Relaxed structures from a DFT study of the reaction O-SnCl3* + H2O → O-SnCl2(OH)* + HCl (co-reactant's ligand exchange; following O-H* + SnCl4 → O-SnCl3* + HCl; the grafted Sn is bonded to one O and one OH of the surface) on hydroxylated wurtzite ZnO(0001), with 5.6 bridging OH per nm²

They can include metastable forms and reference structures, such as a clean host or a free molecule. Learned potentials proposed many of the starting structures, and made any amorphous part.

A slab (Cl2H12O55SnZn48), relaxed in r2SCAN+rVV10 with the first 54 atoms held:
118
Lattice="11.174 0 0 -5.587 9.677 0 0 0 27.5" pbc="T T F"
H 0.863 1.576 6
H 6.45 1.576 6
H 0.863 4.802 6
H 6.45 4.802 6
H 0.863 8.027 6
H 6.45 8.027 6
O 0.86 1.577 6.964
O 6.447 1.577 6.964
O 3.672 3.197 6.997
O 9.259 3.197 6.997
O 0.86 4.803 6.964
O 6.447 4.803 6.964
O -1.915 6.423 6.997
O 3.672 6.423 6.997
O 0.86 8.028 6.964
O 6.447 8.029 6.964
O -1.915 9.648 6.997
O 3.672 9.648 6.997
Zn 4.475 1.585 7.592
Zn 10.062 1.585 7.592
Zn 1.898 3.19 7.626
Zn 7.486 3.19 7.626
Zn -1.112 4.81 7.592
Zn 4.475 4.81 7.592
Zn -3.688 6.416 7.626
Zn 1.898 6.416 7.626
Zn -1.112 8.036 7.592
Zn 4.475 8.036 7.592
Zn -3.688 9.642 7.626
Zn 1.898 9.642 7.626
O 4.606 1.587 9.586
O 10.193 1.587 9.586
O 1.752 3.179 9.559
O 7.339 3.179 9.559
O -0.981 4.812 9.586
O 4.606 4.812 9.586
O 1.752 6.405 9.559
O 7.339 6.405 9.559
O -0.981 8.038 9.586
O 4.606 8.038 9.586
O -3.836 9.63 9.559
O 1.752 9.63 9.559
Zn 3.638 3.2 10.166
Zn 9.225 3.2 10.166
Zn -1.949 6.425 10.166
Zn 3.638 6.425 10.166
Zn -1.949 9.651 10.166
Zn 3.638 9.651 10.166
Zn 0.864 1.565 10.272
Zn 6.451 1.565 10.272
Zn 0.864 4.791 10.272
Zn 6.451 4.79 10.272
Zn 0.864 8.016 10.272
Zn 6.451 8.016 10.272
O 3.584 3.158 12.119
O 9.173 3.225 12.118
O -1.982 6.457 12.128
O -1.974 9.603 12.113
O 0.852 1.599 12.211
O 6.511 1.584 12.233
O 0.922 4.789 12.232
O 6.437 4.772 12.208
O 3.611 6.43 12.162
O 6.395 8.036 12.206
O 3.599 9.631 12.166
O 0.902 8.028 12.269
Zn 4.579 1.556 12.644
Zn -1.006 4.823 12.643
Zn 10.116 1.602 12.706
Zn 4.53 4.778 12.709
Zn 7.334 6.416 12.8
Zn -1.003 8.039 12.792
Zn -3.811 9.641 12.814
Zn 4.531 8.035 12.85
Zn 1.8 3.159 12.956
Zn 7.388 3.213 12.957
Zn 1.807 6.398 12.965
Zn 1.8 9.658 12.986
O 4.602 1.449 14.547
O 10.059 1.711 14.624
O 4.484 4.667 14.628
O -0.982 4.915 14.557
O 7.273 6.426 14.75
O -0.984 8.017 14.762
O 4.524 8.026 14.84
O -3.84 9.646 14.754
O 7.39 0.031 15.04
O 1.813 3.08 14.98
O 7.406 3.304 14.972
O 1.827 6.337 15
Zn -2.011 6.407 15.18
Zn -1.956 9.665 15.344
Zn 3.753 3.021 15.394
Zn -1.834 3.342 15.403
Zn 9.341 0.074 15.486
Zn 0.697 1.496 15.456
Zn 6.327 1.69 15.485
Zn 0.762 4.709 15.47
Zn 6.28 4.863 15.483
Zn 3.772 6.307 15.455
Zn 0.843 8.016 15.515
Zn 6.413 8.07 15.45
O 10.731 0.602 16.839
O 5.154 2.693 16.819
O -0.514 3.913 16.85
O 5.212 5.903 16.882
O -2.159 6.171 17.184
O 3.64 0.08 17.258
H -1.427 5.578 17.449
O -4.231 7.977 17.413
H 5.56 9.639 17.432
H 4.809 2.045 17.452
H -0.259 3.276 17.526
H 4.935 5.263 17.548
H 6.468 7.144 17.618
Cl 0.491 7.716 17.79
Sn -2.24 8.026 18.004
Cl -2.336 7.723 20.29

A slab (Cl2H12O55SnZn48), relaxed in r2SCAN+rVV10 with the first 54 atoms held:
118
Lattice="11.174 0 0 -5.587 9.677 0 0 0 27.5" pbc="T T F"
H 0.863 1.576 6
H 6.45 1.576 6
H 0.863 4.802 6
H 6.45 4.802 6
H 0.863 8.027 6
H 6.45 8.027 6
O 0.86 1.577 6.964
O 6.447 1.577 6.964
O 3.672 3.197 6.997
O 9.259 3.197 6.997
O 0.86 4.803 6.964
O 6.447 4.803 6.964
O -1.915 6.423 6.997
O 3.672 6.423 6.997
O 0.86 8.028 6.964
O 6.447 8.029 6.964
O -1.915 9.648 6.997
O 3.672 9.648 6.997
Zn 4.475 1.585 7.592
Zn 10.062 1.585 7.592
Zn 1.898 3.19 7.626
Zn 7.486 3.19 7.626
Zn -1.112 4.81 7.592
Zn 4.475 4.81 7.592
Zn -3.688 6.416 7.626
Zn 1.898 6.416 7.626
Zn -1.112 8.036 7.592
Zn 4.475 8.036 7.592
Zn -3.688 9.642 7.626
Zn 1.898 9.642 7.626
O 4.606 1.587 9.586
O 10.193 1.587 9.586
O 1.752 3.179 9.559
O 7.339 3.179 9.559
O -0.981 4.812 9.586
O 4.606 4.812 9.586
O 1.752 6.405 9.559
O 7.339 6.405 9.559
O -0.981 8.038 9.586
O 4.606 8.038 9.586
O -3.836 9.63 9.559
O 1.752 9.63 9.559
Zn 3.638 3.2 10.166
Zn 9.225 3.2 10.166
Zn -1.949 6.425 10.166
Zn 3.638 6.425 10.166
Zn -1.949 9.651 10.166
Zn 3.638 9.651 10.166
Zn 0.864 1.565 10.272
Zn 6.451 1.565 10.272
Zn 0.864 4.791 10.272
Zn 6.451 4.79 10.272
Zn 0.864 8.016 10.272
Zn 6.451 8.016 10.272
O 3.59 3.17 12.125
O 9.187 3.223 12.117
O -1.988 6.459 12.13
O -1.99 9.61 12.127
O 0.869 1.567 12.225
O 6.495 1.586 12.234
O 0.918 4.778 12.228
O 6.439 4.774 12.202
O 3.609 6.44 12.15
O 6.413 8.019 12.201
O 3.598 9.649 12.157
O 0.891 8.034 12.262
Zn -1.011 4.834 12.641
Zn 4.566 1.556 12.659
Zn 10.13 1.605 12.703
Zn 4.539 4.796 12.71
Zn 7.33 6.407 12.846
Zn -1.015 8.042 12.795
Zn 4.549 8.047 12.818
Zn 1.799 3.149 12.943
Zn 7.392 3.219 12.938
Zn 1.801 6.4 12.93
Zn -3.818 9.601 12.888
Zn 1.798 9.659 12.962
O 4.575 1.484 14.575
O 10.099 1.716 14.634
O 4.474 4.736 14.629
O -0.97 4.925 14.558
O 7.292 6.352 14.785
O -0.983 8.032 14.767
O 4.523 8.087 14.774
O -3.87 9.545 14.84
O 7.446 3.284 14.93
O 7.387 0.042 15.018
O 1.808 3.068 14.982
O 1.804 6.352 14.953
Zn -2.008 6.419 15.192
Zn 3.603 -0.001 15.369
Zn 9.344 0.076 15.422
Zn 0.718 1.45 15.43
Zn 6.335 1.69 15.437
Zn 3.749 3.082 15.354
Zn -1.819 3.356 15.37
Zn 0.779 4.72 15.443
Zn 3.726 6.388 15.388
Zn 0.841 8.034 15.491
Zn 6.248 4.791 15.575
Zn 6.354 7.878 15.665
O 5.332 2.992 16.665
O 5.258 6.228 16.684
O 10.807 0.413 16.85
O -0.486 3.955 16.854
O 4.042 0.137 17.236
O -2.024 6.264 17.211
H -1.315 5.621 17.421
O -3.928 8.141 17.526
H 5.156 2.688 17.562
H -0.181 3.427 17.598
H 5.317 6.351 17.635
H 10.509 0.821 17.668
H -4.322 9.009 17.706
Cl 0.735 7.632 17.784
Sn -1.923 8.111 18.025
Cl -1.945 7.883 20.331

A slab (Cl2H12O55SnZn48), relaxed in r2SCAN+rVV10 with the first 54 atoms held:
118
Lattice="11.174 0 0 -5.587 9.677 0 0 0 27.5" pbc="T T F"
H 0.863 1.576 6
H 6.45 1.576 6
H 0.863 4.802 6
H 6.45 4.802 6
H 0.863 8.027 6
H 6.45 8.027 6
O 0.86 1.577 6.964
O 6.447 1.577 6.964
O 3.672 3.197 6.997
O 9.259 3.197 6.997
O 0.86 4.803 6.964
O 6.447 4.803 6.964
O -1.915 6.423 6.997
O 3.672 6.423 6.997
O 0.86 8.028 6.964
O 6.447 8.029 6.964
O -1.915 9.648 6.997
O 3.672 9.648 6.997
Zn 4.475 1.585 7.592
Zn 10.062 1.585 7.592
Zn 1.898 3.19 7.626
Zn 7.486 3.19 7.626
Zn -1.112 4.81 7.592
Zn 4.475 4.81 7.592
Zn -3.688 6.416 7.626
Zn 1.898 6.416 7.626
Zn -1.112 8.036 7.592
Zn 4.475 8.036 7.592
Zn -3.688 9.642 7.626
Zn 1.898 9.642 7.626
O 4.606 1.587 9.586
O 10.193 1.587 9.586
O 1.752 3.179 9.559
O 7.339 3.179 9.559
O -0.981 4.812 9.586
O 4.606 4.812 9.586
O 1.752 6.405 9.559
O 7.339 6.405 9.559
O -0.981 8.038 9.586
O 4.606 8.038 9.586
O -3.836 9.63 9.559
O 1.752 9.63 9.559
Zn 3.638 3.2 10.166
Zn 9.225 3.2 10.166
Zn -1.949 6.425 10.166
Zn 3.638 6.425 10.166
Zn -1.949 9.651 10.166
Zn 3.638 9.651 10.166
Zn 0.864 1.565 10.272
Zn 6.451 1.565 10.272
Zn 0.864 4.791 10.272
Zn 6.451 4.79 10.272
Zn 0.864 8.016 10.272
Zn 6.451 8.016 10.272
O 3.59 3.172 12.128
O 9.187 3.223 12.112
O -1.993 6.459 12.129
O -1.986 9.611 12.131
O 0.874 1.565 12.223
O 6.493 1.586 12.233
O 0.919 4.777 12.226
O 6.437 4.774 12.201
O 3.611 6.445 12.152
O 6.413 8.024 12.205
O 3.594 9.647 12.153
O 0.89 8.03 12.263
Zn -1.011 4.833 12.639
Zn 4.567 1.559 12.665
Zn 10.131 1.603 12.691
Zn 4.539 4.799 12.709
Zn 7.326 6.406 12.847
Zn -1.016 8.037 12.795
Zn 4.548 8.054 12.826
Zn 1.797 3.149 12.944
Zn 7.395 3.219 12.935
Zn 1.802 6.395 12.931
Zn -3.813 9.602 12.893
Zn 1.796 9.658 12.959
O 4.576 1.499 14.586
O 10.101 1.715 14.611
O 4.473 4.75 14.631
O -0.969 4.928 14.55
O 7.283 6.353 14.788
O -0.986 8.022 14.769
O 4.521 8.104 14.784
O 7.452 3.282 14.919
O -3.853 9.552 14.852
O 7.372 0.04 15.013
O 1.804 3.067 14.984
O 1.805 6.341 14.954
Zn -2.015 6.407 15.19
Zn 3.742 3.097 15.348
Zn 9.32 0.098 15.44
Zn 0.703 1.444 15.419
Zn 6.34 1.701 15.436
Zn -1.816 3.346 15.377
Zn 3.731 6.402 15.384
Zn -1.961 9.675 15.373
Zn 0.765 4.708 15.454
Zn 0.845 8.024 15.474
Zn 6.246 4.788 15.58
Zn 6.361 7.887 15.66
O 5.346 3.041 16.653
O 5.275 6.276 16.694
O 10.652 0.633 16.861
O -0.521 3.93 16.85
O 4.103 0.102 17.237
O -2.038 6.225 17.21
H -1.361 5.546 17.422
H -0.266 3.271 17.505
O -3.86 8.269 17.498
H -3.934 9.234 17.515
H 10.819 0.094 17.64
H 5.21 2.798 17.574
H 5.284 6.329 17.653
Cl 0.758 7.567 17.776
Sn -1.839 8.063 18.017
Cl -1.919 7.828 20.318

A slab (Cl2H12O55SnZn48), relaxed in r2SCAN+rVV10 with the first 54 atoms held:
118
Lattice="11.174 0 0 -5.587 9.677 0 0 0 27.5" pbc="T T F"
H 0.863 1.576 6
H 6.45 1.576 6
H 0.863 4.802 6
H 6.45 4.802 6
H 0.863 8.027 6
H 6.45 8.027 6
O 0.86 1.577 6.964
O 6.447 1.577 6.964
O 3.672 3.197 6.997
O 9.259 3.197 6.997
O 0.86 4.803 6.964
O 6.447 4.803 6.964
O -1.915 6.423 6.997
O 3.672 6.423 6.997
O 0.86 8.028 6.964
O 6.447 8.029 6.964
O -1.915 9.648 6.997
O 3.672 9.648 6.997
Zn 4.475 1.585 7.592
Zn 10.062 1.585 7.592
Zn 1.898 3.19 7.626
Zn 7.486 3.19 7.626
Zn -1.112 4.81 7.592
Zn 4.475 4.81 7.592
Zn -3.688 6.416 7.626
Zn 1.898 6.416 7.626
Zn -1.112 8.036 7.592
Zn 4.475 8.036 7.592
Zn -3.688 9.642 7.626
Zn 1.898 9.642 7.626
O 4.606 1.587 9.586
O 10.193 1.587 9.586
O 1.752 3.179 9.559
O 7.339 3.179 9.559
O -0.981 4.812 9.586
O 4.606 4.812 9.586
O 1.752 6.405 9.559
O 7.339 6.405 9.559
O -0.981 8.038 9.586
O 4.606 8.038 9.586
O -3.836 9.63 9.559
O 1.752 9.63 9.559
Zn 3.638 3.2 10.166
Zn 9.225 3.2 10.166
Zn -1.949 6.425 10.166
Zn 3.638 6.425 10.166
Zn -1.949 9.651 10.166
Zn 3.638 9.651 10.166
Zn 0.864 1.565 10.272
Zn 6.451 1.565 10.272
Zn 0.864 4.791 10.272
Zn 6.451 4.79 10.272
Zn 0.864 8.016 10.272
Zn 6.451 8.016 10.272
O 9.193 0.007 12.138
O 3.587 3.154 12.149
O 9.201 3.227 12.129
O 3.619 6.416 12.119
O -1.962 9.594 12.132
O 0.878 1.566 12.238
O 6.448 1.601 12.227
O 0.892 4.769 12.236
O 6.43 4.815 12.198
O -1.968 6.419 12.154
O 6.432 8.021 12.198
O 0.897 8.052 12.24
Zn 4.542 1.54 12.739
Zn 10.142 1.619 12.742
Zn 4.537 4.785 12.722
Zn 4.54 8.047 12.718
Zn -1.009 4.812 12.783
Zn -1.002 8.012 12.797
Zn 7.385 0.009 12.914
Zn 7.378 3.233 12.871
Zn 1.805 6.405 12.866
Zn 7.352 6.418 12.877
Zn -3.789 9.6 12.868
Zn 1.789 3.162 12.964
O 4.463 4.737 14.649
O 4.462 8.083 14.644
O 4.517 1.427 14.686
O 10.134 1.709 14.688
O -0.953 4.836 14.732
O 7.358 3.321 14.825
O 1.853 6.393 14.833
O 7.301 6.428 14.827
O -0.926 7.967 14.764
O -3.788 9.521 14.824
O 7.405 0.14 14.93
O 1.787 3.082 15.023
Zn -1.999 6.406 15.294
Zn 9.323 0.054 15.375
Zn 0.768 1.413 15.408
Zn 6.331 1.742 15.398
Zn 3.731 3.091 15.387
Zn 9.227 3.274 15.435
Zn 3.726 6.415 15.355
Zn 0.953 8.093 15.425
Zn -1.93 9.519 15.44
Zn 0.875 4.815 15.481
Zn 6.246 4.845 15.547
Zn 6.247 8.002 15.562
O 10.963 0.05 16.658
O 5.356 3.068 16.672
O 5.313 6.407 16.661
O -1.725 3.629 17.328
O -2.003 6.231 17.301
O 1.156 7.953 17.314
H -2.008 5.23 17.431
O 0.569 5.056 17.451
H 10.94 0.11 17.617
H 5.253 2.882 17.611
H -0.126 4.376 17.624
H 5.215 6.404 17.618
Cl -1.775 9.284 17.714
H 9.004 3.058 17.958
Sn -0.243 6.889 18.035
Cl -0.434 6.724 20.333

A slab (Cl2H12O55SnZn48), relaxed in r2SCAN+rVV10 with the first 54 atoms held:
118
Lattice="11.174 0 0 -5.587 9.677 0 0 0 27.5" pbc="T T F"
H 0.863 1.576 6
H 6.45 1.576 6
H 0.863 4.802 6
H 6.45 4.802 6
H 0.863 8.027 6
H 6.45 8.027 6
O 0.86 1.577 6.964
O 6.447 1.577 6.964
O 3.672 3.197 6.997
O 9.259 3.197 6.997
O 0.86 4.803 6.964
O 6.447 4.803 6.964
O -1.915 6.423 6.997
O 3.672 6.423 6.997
O 0.86 8.028 6.964
O 6.447 8.029 6.964
O -1.915 9.648 6.997
O 3.672 9.648 6.997
Zn 4.475 1.585 7.592
Zn 10.062 1.585 7.592
Zn 1.898 3.19 7.626
Zn 7.486 3.19 7.626
Zn -1.112 4.81 7.592
Zn 4.475 4.81 7.592
Zn -3.688 6.416 7.626
Zn 1.898 6.416 7.626
Zn -1.112 8.036 7.592
Zn 4.475 8.036 7.592
Zn -3.688 9.642 7.626
Zn 1.898 9.642 7.626
O 4.606 1.587 9.586
O 10.193 1.587 9.586
O 1.752 3.179 9.559
O 7.339 3.179 9.559
O -0.981 4.812 9.586
O 4.606 4.812 9.586
O 1.752 6.405 9.559
O 7.339 6.405 9.559
O -0.981 8.038 9.586
O 4.606 8.038 9.586
O -3.836 9.63 9.559
O 1.752 9.63 9.559
Zn 3.638 3.2 10.166
Zn 9.225 3.2 10.166
Zn -1.949 6.425 10.166
Zn 3.638 6.425 10.166
Zn -1.949 9.651 10.166
Zn 3.638 9.651 10.166
Zn 0.864 1.565 10.272
Zn 6.451 1.565 10.272
Zn 0.864 4.791 10.272
Zn 6.451 4.79 10.272
Zn 0.864 8.016 10.272
Zn 6.451 8.016 10.272
O 3.594 3.171 12.132
O 9.19 3.216 12.123
O 3.597 6.415 12.131
O -2.002 6.459 12.131
O -1.969 9.61 12.125
O 3.589 9.672 12.144
O 0.874 1.551 12.234
O 6.483 1.601 12.234
O 0.899 4.767 12.229
O 6.45 4.796 12.213
O 6.419 8.018 12.203
O 0.903 8.034 12.25
Zn 4.563 1.556 12.692
Zn 10.136 1.607 12.724
Zn -1.029 4.839 12.66
Zn 4.549 4.795 12.712
Zn 4.53 8.042 12.737
Zn -1.005 8.03 12.783
Zn 1.798 3.147 12.932
Zn 7.391 3.226 12.941
Zn 1.793 6.391 12.917
Zn 7.336 6.42 12.904
Zn -3.789 9.588 12.883
Zn 1.786 9.67 12.947
O 4.556 1.495 14.614
O 4.486 4.758 14.637
O -1.009 4.931 14.576
O 10.12 1.696 14.67
O -0.934 8.009 14.737
O 4.432 8.069 14.664
O -3.784 9.513 14.844
O 7.442 3.301 14.931
O 1.785 6.32 14.925
O 7.289 6.434 14.861
O 7.362 0.072 14.993
O 1.804 3.056 14.976
Zn 3.743 3.108 15.347
Zn -2.002 6.454 15.265
Zn 9.292 0.052 15.38
Zn 0.759 1.407 15.396
Zn -1.826 3.342 15.382
Zn 0.755 4.7 15.422
Zn 3.7 6.397 15.367
Zn -1.92 9.618 15.42
Zn 6.318 1.717 15.459
Zn 0.87 8.036 15.471
Zn 6.25 4.844 15.585
Zn 6.226 8.008 15.631
O 10.902 0.105 16.647
O 5.344 3.092 16.665
O 5.266 6.394 16.675
O -0.486 3.915 16.857
O 4.419 0.001 17.179
O -1.704 6.346 17.247
H -1.126 5.566 17.405
H 10.993 0.019 17.601
H 5.217 2.852 17.588
H -0.194 3.345 17.575
H 5.245 6.444 17.635
Cl 1.188 7.628 17.758
Sn -1.353 8.088 18.23
Cl -3.792 8.237 18.524
O -0.924 7.822 20.117
H -1.747 7.824 20.62
